Simulation summary

According to r2SCAN, Mg₄CdZnSe₆ (P2/m, No. 10) has a harmonic average of the effective mass of holes over crystal directions of 0.948 m0.